Computed values

At the TASK level, Pt on the Si site near the interface of Si₃N₄ on Si(001) (located in Si, interface 1 at a distance of 3.9 Å) (remark: one site in one model; shallow levels aren't counted) shows a stable charge with the Fermi level at the VBM of Si of 0.00 e and a stable charge with the Fermi level at the CBM of Si of -1 e.